DFT results

## PdPt5Fe2 (I4/mmm, no. 139)
PBEsol+DMFT results
remark: not the ground state
maximum long-time d-shell magnetic moment in the paramagnetic phase: 2.925 Bohr magnetons
largest instantaneous d-shell moment m_inst: 3.059 Bohr magnetons

## NbGe2 (Fddd)
PBEsol+DMFT results
maximum long-time d-shell magnetic moment in the paramagnetic phase: 0.069 Bohr magnetons
largest instantaneous d-shell moment m_inst: 1.729 Bohr magnetons
quasiparticle mass renormalisation: 1.077

## HfTi3N4 (Pm-3m)
PBEsol+DMFT results
maximum long-time d-shell magnetic moment in the paramagnetic phase: 0.126 Bohr magnetons
largest instantaneous d-shell moment m_inst: 1.442 Bohr magnetons
quasiparticle mass renormalisation: 1.205

## AgMn2GaTe4 (I-42m, no. 121), fixed AgMn2InTe4 cell
PBEsol+DMFT results
maximum long-time d-shell magnetic moment in the paramagnetic phase: 4.835 Bohr magnetons
largest instantaneous d-shell moment m_inst: 4.852 Bohr magnetons

## Ruddlesden-Popper Sr2MnO4
PBEsol+DMFT results
remark: not the ground state
maximum long-time d-shell magnetic moment in the paramagnetic phase: 2.936 Bohr magnetons
largest instantaneous d-shell moment m_inst: 3.142 Bohr magnetons

## TiPt5P (P4/mmm, no. 123), fixed ScPt5P cell
PBEsol+DMFT results
maximum long-time d-shell magnetic moment in the paramagnetic phase: 0.219 Bohr magnetons
largest instantaneous d-shell moment m_inst: 1.561 Bohr magnetons
quasiparticle mass renormalisation: 1.109

## HfRuIrIn (F-43m, no. 216)
PBEsol+DMFT results
maximum long-time d-shell magnetic moment in the paramagnetic phase: 0.032 Bohr magnetons
largest instantaneous d-shell moment m_inst: 1.429 Bohr magnetons
quasiparticle mass renormalisation: 1.097

## VWGe2Si2 (C2/m, no. 12)
PBEsol+DMFT results
maximum long-time d-shell magnetic moment in the paramagnetic phase: 0.203 Bohr magnetons
largest instantaneous d-shell moment m_inst: 1.825 Bohr magnetons
quasiparticle mass renormalisation: 1.140

## VWIr2 (Cmmm, no. 65)
PBEsol+DMFT results
maximum long-time d-shell magnetic moment in the paramagnetic phase: 0.241 Bohr magnetons
largest instantaneous d-shell moment m_inst: 1.852 Bohr magnetons
quasiparticle mass renormalisation: 1.145

## TaNb2Si6 (C222, no. 21)
PBEsol+DMFT results
maximum long-time d-shell magnetic moment in the paramagnetic phase: 0.076 Bohr magnetons
largest instantaneous d-shell moment m_inst: 1.710 Bohr magnetons
quasiparticle mass renormalisation: 1.043

## MnIn (P4/mmm, no. 123)
PBEsol+DMFT results
maximum long-time d-shell magnetic moment in the paramagnetic phase: 3.539 Bohr magnetons
largest instantaneous d-shell moment m_inst: 3.677 Bohr magnetons

## V4Se5S3 (Cm)
PBEsol+DMFT results
maximum long-time d-shell magnetic moment in the paramagnetic phase: 0.672 Bohr magnetons
largest instantaneous d-shell moment m_inst: 1.908 Bohr magnetons
quasiparticle mass renormalisation: 1.595

## ZnV2Te4 (C2/m, no. 12)
PBEsol+DMFT results
maximum long-time d-shell magnetic moment in the paramagnetic phase: 2.317 Bohr magnetons
largest instantaneous d-shell moment m_inst: 2.744 Bohr magnetons

## Ta2CrMn2V (C2/m, no. 12)
PBEsol+DMFT results
maximum long-time d-shell magnetic moment in the paramagnetic phase: 0.720 Bohr magnetons
largest instantaneous d-shell moment m_inst: 2.135 Bohr magnetons
quasiparticle mass renormalisation: 1.540

## Sc3Ru2Al (P4/mmm)
PBEsol+DMFT results
maximum long-time d-shell magnetic moment in the paramagnetic phase: 0.047 Bohr magnetons
largest instantaneous d-shell moment m_inst: 1.437 Bohr magnetons
quasiparticle mass renormalisation: 1.048

## Ir2MnGa (P4/mmm, no. 123), fixed Ir2ZnGa cell
PBEsol+DMFT results
maximum long-time d-shell magnetic moment in the paramagnetic phase: 3.721 Bohr magnetons
largest instantaneous d-shell moment m_inst: 3.863 Bohr magnetons